We ran r2SCAN+D3(BJ) on an iodine substitutional on selenium (I_{Se}) (next to 2 Al and 1 As) in AlAsSe₃ (No. 12) (1 in 18) and found that its substitution energy E_sub is 0.74 eV.
When intermetallic Fe₂Ir (No. 12) is calculated with GGA-PBEsol (remark: doubtful: it relaxed to a cell whose proportions differ from the given one's by over 8%), the DOS within ~0.2 eV of EF is 1.125 states/eV per atom, the spin polarization near the Fermi level is 4.23 % and the largest atomic spin magnetic moment is 2.262 μ_B.
We ran HSE on an iridium substitutional on ruthenium (Ir_{Ru}) in ruthenium thallium fluoride (RuTlF₆) (No. 148) (1 in 4) (remark: doubtful) and found that its calculated largest energy gap near the Fermi level is 1.792 eV.
When an erbium substitutional on niobium (Er_{Nb}) in AlB2-type NbB₂ (1 in 8) is calculated with GGA-PBEsol, the DOS within ~0.4 eV of EF is 0.477 states/eV per atom, the spin polarization near the Fermi level is -40.27 %, the net μ_spin per cell is 1.984 μ_B and the largest atomic spin magnetic moment is 2.425 μ_B.
We ran r2SCAN+D3(BJ) on the (100) face of intermetallic SrPdZnSn₂ (No. 129) (4.5 Å film) and found that its electron work function is 3.90 eV.
When neutral boron at an interstitial site (Bᵢ) in intermetallic Au₅Ag (No. 38) (36-atom cell) is calculated with OFR2, the DOS within ~0.4 eV of EF is 0.285 states/eV per atom.
We ran GGA-PBEsol on the (010) face of intermetallic YNiZn₃ (No. 11) (4.0 Å film) and found that its DOS within ~0.2 eV of EF is 0.579 states/eV per atom.
We ran r2SCAN+rVV10 on the (001) face of intermetallic Ti₇Mn₂ (No. 12) (17.9 Å film) and found that its electron work function is 3.75 eV.
When B1 CrN is calculated with PBEsol+DMFT (remark: not the ground state), the largest persistent d-electron local moment in the paramagnet is 2.781 μ_B and the maximum equal-time d-shell moment is 3.002 μ_B.
When a 2D slab of At (No. 64) (4 layers) is calculated with MGGAC, the IP is 6.07 eV.
When intermetallic Fe₉Al₂Ga (No. 71) is calculated with PET-OMat-S (machine-learned potential), the transverse acoustic velocity vT in polycrystalline form is 2.482 km s⁻¹ and the θD^el is 364.3 K.
We ran r²SCAN on calcium palladium nitride (Ca₄Pd₂N) (No. 139) (remark: doubtful: it includes the strain energy of another functional's geometry) and found that its E_form is -0.66 eV atom⁻¹.
We ran DFT-LDA on neutral silver on the lanthanum site (Ag_{La}) (14-fold site) in intermetallic La₅Ag₂In (No. 140) (32-atom cell) and found that its DOS within ~0.4 eV of EF is 1.264 states/eV per atom.
We ran r²SCAN on the (110) face of intermetallic Mo₂RhNi (No. 47) (8.8 Å film) and found that its surface energy σ is 2.56 J m⁻².
We ran rMS-RPBEl on ordered Hf₂CSi₀.₅Ge₀.₅ (No. 187) (remark: doubtful: it includes the strain energy of another functional's geometry) and found that its E_form is -0.85 eV atom⁻¹.
When neutral scandium on the selenium site (Sc_{Se}) (next to 4 Sc and 2 Y) in yttrium scandium selenide (YScSe₂) (No. 123) (32-atom cell) is calculated with r²SCAN, the average outward movement of the atoms coordinating the defect site is -0.027 angstrom and the largest host-atom relaxation distance is 0.581 angstrom.
When the (100) face of intermetallic Fe₂ZnAl (No. 119) (7.2 Å film) is calculated with r2SCAN+rVV10, the DOS within ~0.2 eV of EF is 0.632 states/eV per atom, the spin polarization near the Fermi level is -43.17 % and the largest atomic spin magnetic moment is 2.950 μ_B.
When Sc₄Sb₃S (No. 65) is calculated with DFT-LDA, the DOS within ~0.4 eV of EF is 0.385 states/eV per atom.
When the neutral nitrogen self-interstitial (Nᵢ) in titanium indium nitride (Ti₃InN) (No. 65) (30-atom cell) is calculated with GGA-PBEsol, the DOS within ~0.4 eV of EF is 0.650 states/eV per atom.
We ran GGA-PBEsol on the (112̄0) face of ordered Sc₀.₅Al₀.₅N (No. 156) (8.3 Å film) and found that its IP is 4.58 eV.
When a neutral titanium vacancy defect (Vac_{Ti}) (site 1 of 2) in ordered Zr₀.₄Ti₀.₆N (No. 71) (50-atom cell, from the pure elements) is calculated with HSE (remark: doubtful: it includes the strain energy of another functional's geometry), the E_form is 2.23 eV.
When intermetallic SrPdSn (No. 189) is calculated with r²SCAN, the density is 7.062 g/cc, the mean nearest-neighbour (NN) spacing is 2.983 angstrom, the unit-cell parameter a is 7.634 angstrom, the c-axis lattice parameter is 4.371 angstrom and the mean Sn–neighbor distance (6 nearest neighbors) is 3.013 angstrom.
When a zinc substitutional on aluminum (Zn_{Al}) (site 6 of 7) in ordered Ga₀.₁₂₅Al₀.₈₇₅P₀.₃₇₅As₀.₆₂₅ (No. 6) (1 in 14) is calculated with r2SCAN+D3(BJ)-ATM, the substitution energy E_sub is 1.49 eV.
When intermetallic IrCo₂ (No. 12) is calculated with GGA-PBEsol, the atomic volume is 11.7 A^3/atom.
When manganese platinum oxide (MnPt₃O₆) (No. 65) is calculated with PBEsol+DMFT (remark: not the ground state), the largest persistent d-electron local moment in the paramagnet is 4.855 μ_B and the maximum equal-time d-shell moment is 4.870 μ_B.
When intermetallic PdNi₄In (No. 216) is calculated with MACE-MPA-0 (machine-learned potential), the K0 is 158 GPa.
We ran DFT-LDA on Si substituting for Ge in MgAg2GeS4 (Pmn21) (1 in 4) (remark: doubtful: it includes the strain energy of another functional's geometry) and found that its substitution energy E_sub is -1.03 eV.
We ran GGA-PBEsol on the (100) face of titanium oxide (Ti₆O) (No. 65) (8.8 Å film) and found that its surface energy σ is 2.13 J m⁻².
When a manganese substitutional on titanium (Mn_{Ti}) in titanium cobalt silicide (TiCoSi) (No. 189) (1 in 9) is calculated with r²SCAN, the substitution energy E_sub is 1.08 eV.
We ran r²SCAN on a titanium substitutional on palladium (Ti_{Pd}) in palladium boride (Pd₂B) (No. 58) (1 in 16) and found that its substitution energy E_sub is 0.26 eV.
We ran r²SCAN on strontium molybdenum aluminum oxide (Sr₄MoAlO₈) (No. 65) and found that its unit-cell parameter a is 5.405 angstrom, its length of lattice vector b is 12.65 angstrom and its c-axis lattice parameter is 5.459 angstrom.
When a neutral palladium vacancy defect (Vac_{Pd}) in palladium gold oxide (PdAuO₂) (No. 194) (32-atom cell, from the pure elements) is calculated with rVV10, the E_form is 0.86 eV.